DFT results

With r²SCAN, we obtain for In3GaAs4 (space group Pm-3m) an E_f of -0.10 eV per atom.
With PET-OMat-S (machine-learned potential), we obtain for CoFe3Mn (space group Imm2) an E_f of 0.06 eV per atom.
Calculations on Y3Ca3As2PS3 (space group Cm) with PET-MAD-S 1.6 (machine-learned potential) yield an E_f of -2.08 eV per atom.
With MACE-MPA-0 (machine-learned potential), we obtain for Ag3Y3Si2Ge (space group P-62m) an E_f of -0.62 eV per atom.
With r²SCAN, we obtain for BaSr3Pt4In8 (space group Cm) (remark: doubtful: it includes the strain energy of another functional's geometry) an E_f of -0.78 eV per atom.
With r²SCAN+rVV10, we obtain for MnV2Br6 (space group C2/m) (remark: not the ground state) an E_f of -1.47 eV per atom.
With SCAN, we obtain for BC2V6 (space group R-3) (remark: doubtful: it includes the strain energy of another functional's geometry) an E_f of -0.46 eV per atom.
Calculations on TaSc4PN4 (space group Immm) with MACE-MPA-0 (machine-learned potential) yield an E_f of -1.61 eV per atom.
Calculations on PbPo (space group Fm-3m) with LDA+SOC (remark: doubtful: it includes the strain energy of another functional's geometry) yield an E_f of -0.12 eV per atom.
Calculations on a two-dimensional structure of Sn3Hf2Se10 (space group C2/m) (1 layer) with rVV10 yield an E_f of -0.55 eV per atom.
Calculations on Ta4MoRuC2N4 (space group Cm) with vdW-DF yield an E_f of -0.60 eV per atom.
Calculations on NiPd4 (space group I4/m) with SevenNet-l3i5 (machine-learned potential) yield an E_f of 0.04 eV per atom.